Simulation summary

We ran MACE-MPA-0 (machine-learned potential) on Sr2PbGeO6 (space group P4/mmm, No. 123) and found that its Voigt–Reuss–Hill shear modulus is 71.42 GPa, its Young's modulus E in the Hill approximation is 180.3 GPa, its C11 is 238.8 GPa, its C12 is 75.65 GPa, its C13 is 68.12 GPa and its C33 is 235.4 GPa.

When CsRbCa2I6 (space group P4/mmm, No. 123) is calculated with GGA-PBEsol, the Voigt–Reuss–Hill shear modulus is 8.45 GPa, the Young's modulus E in the Hill approximation is 21.78 GPa, the C11 is 38.35 GPa, the C12 is 6.58 GPa and the C13 is 6.49 GPa.

We ran MACE-MPA-0 (machine-learned potential) on CoPt2NiSi4 (space group Pm, No. 6) and found that its Voigt–Reuss–Hill shear modulus is 80.80 GPa, its Young's modulus E in the Hill approximation is 211.5 GPa, its polycrystalline Poisson's ratio ν (Hill average) is 0.309, its polycrystalline longitudinal sound velocity is 5.546 km s⁻¹, its aggregate shear-wave velocity V_S is 2.917 km s⁻¹ and its θ_D from elastic constants is 407.3 K.

We ran MACE-MPA-0 (machine-learned potential) on Ba2LaAg5O6 (space group C2/m) and found that its Voigt–Reuss–Hill shear modulus is 20.25 GPa and its Young's modulus E in the Hill approximation is 55.55 GPa.